First-principles data

Within DFT-r2SCAN, spinel cobalt(II) chromite is found to have a magnetic moment per atom of 0.43 μB per atom. In the lab, it shows a saturation moment per atom of 0.0257 μB (spinel, 0 K).

Within r2SCAN+DMFT at 600 K with a fixed double counting, paramagnetic, Fe₈Rh₃Pd in Immm (double counting: fixed, bands: r2scan, kelvin: 600) is found to have an Eg (DMFT, paramagnetic) of 0.0 eV, a largest dynamically screened local magnetic moment along a single axis in the paramagnetic phase (DMFT) of 2.60 Bohr magnetons and a maximum root-mean-square z component of the instantaneous local moment in DMFT of 2.80 Bohr magnetons.

Within r2SCAN+D4, a (0001)-oriented surface of Bi₂As₂Se₃ in R-3m is found to have a γ_surf of 0.17 J/m^2.

Within DFT-r2SCAN, Mn₃Al₂B₃ in Cmcm is found to have a V/N of 9.9 Å3/atom.

Be₂Sc₂CO₃ in P2₁ was studied in DFT-r2SCAN, where its V/N equals 9.8 Å3/atom.

Li2BaFeAlAs2P in Pmmn was studied in DFT-r2SCAN, where its magnetic moment per atom equals 0.00 μB per atom.

Within DFT-r2SCAN, CaNi5N4 in P-4m2 is found to have a maximum local magnetic moment of 0.97 Bohr magnetons, a μ_0M_s of 0.18 T, an absolute spin polarisation at the Fermi level of 53 % and an energy of the lowest non-ferromagnetic order relative to the ferromagnetic state of -13 meV per magnetic atom.

Within DFT-r2SCAN, LaY2GaO6 in Cmc21 is found to have a magnetic moment per atom of 0.00 μB per atom.

Within DFT-r2SCAN, MnNiZn₂Ge₂ in P-4m2 is found to have a magnetic moment per atom of 0.00 μB per atom.

Within diffusion Monte Carlo on cohesion (with LDA's fixed nodes, against r2SCAN), Mg2Zr5O12 in P-1 is found to have a change in cohesive energy on going from DFT to diffusion QMC of 0.00 eV/atom.

Within DFT-r2SCAN, a (0001)-oriented surface of Hf₂TaC₂N in P6₃mc is found to have a γ_surf of 2.83 J/m^2.

HfSe in P6₃/mmc (start: HSE06) was studied in G0W0 from HSE06 with spin-orbit coupling, where its energy margin of the topological classification (G0W0) equals 0.45 eV, its E_inv (G0W0, negative for inverted bands) equals -0.47 eV and its persistent inversion energy in the single-shot GW approximation equals 0.00 eV.